Simulation summary

| compound | space group | system | functional | result |
|---|---|---|---|---|
| monoclinic CuScSe2 | #12 | - | DFT-r2SCAN | formation energy -1.29 eV/atom |
| YMn8Fe4 | Cm | - | DFT-r2SCAN | largest local moment 3.58 Bohr magnetons; Js 0.09 T; magnitude of the spin polarization at the Fermi level 11 %; energy advantage of parallel spin alignment over the best alternative arrangement -165 meV per magnetic atom |
| cubic Ag3Ge5P6 | #217 | F in an interstitial position | the study of a defect (r2SCAN, against HSE06's band edges) | formation energy of the defect with the Fermi level at mid-gap, under growth conditions that favour it 1.26 eV; energy to form the interstitial from its elemental reservoir at a mid-gap Fermi level -2.07 eV |
| monoclinic Ir16Si15As | #8 | - | DFT-r2SCAN | net magnetization 0.00 Bohr magnetons per atom |